PBEsol run on U2PN2 [P-3m1] finished: net magnetic moment = 0.3 μB/atom
HSE03 run on Mg2RhAl3 [R-3m] finished: density of states within about 0.2 eV of the Fermi level = 0.287 states/eV per atom, shear modulus (Hill average) = 63.39 GPa, Young's modulus (Hill average) = 156.3 GPa, elastic constant C11 = 169.9 GPa, elastic constant C12 = 48.37 GPa, elastic constant C13 = 56.78 GPa
PBEsol run on GaSc3N3As [P3m1] finished: formation energy = -1.1 eV/atom
HSE06 run on ZnAl2O4 spinel, +3.6% biaxial strain in the (111) plane, other dimensions held finished: mean distance to the nearest neighbour = 1.956 Å, shortest distance from Al to its first shell of neighbours = 1.947 Å, longest distance from Al to its first shell of neighbours = 1.969 Å
SCAN run on TaNbC2 [C2/m], R-3m order finished: density of states within about 0.4 eV of the Fermi level = 0.319 states/eV per atom
PET-OMAD-S (machine-learned potential) run on LiHg2TlTe4 [Ama2] finished: transverse speed of sound in a polycrystal = 1.222 km/s, elastic Debye temperature = 126.5 K
PBEsol run on W2Ru5Ni [Amm2], +2% biaxial strain in the (001) plane finished: computed band gap = 0.0 eV
TM run on La2RhNiB2N2 [P-4m2] finished: volume = 13 Å³/atom
PBEsol run on BaSrMnO4 [I4mm] finished: transverse speed of sound in a polycrystal = 3.276 km/s, elastic Debye temperature = 457.6 K
PBEsol run on Ag4Sn [R-3m] finished: density of states within about 0.2 eV of the Fermi level = 0.302 states/eV per atom
r2SCAN run on K2NaNF6 [Fm-3m] (remark: doubtful) finished: hole mass (harmonic mean over directions) = 6.808 m_e
WC run on Li2SnGeSe4 [I-42m] finished: computed band gap = 1.2 eV
AM05 run on InSc2CSn [P4/mmm] finished: density of states within about 0.2 eV of the Fermi level = 0.414 states/eV per atom
LDA (VWN) run on Kr [P63/mmc], at 2 GPa finished: mean electron effective mass = 0.40 m_e; vs measured: Kr (solid, Fm-3m) at ambient pressure: electron mass = 0.5 m_e (from Wannier series of methyl iodide impurity, impurity absorption spectra)
LDA run on Ba2CaAu [Pmmn], -1.6% biaxial strain in the (100) plane finished: density of states within about 0.2 eV of the Fermi level = 1.140 states/eV per atom
GW (G₀W₀@r²SCAN) run on LiSr4TaNb2O12 [I4/mmm] finished: computed band gap = 4.2 eV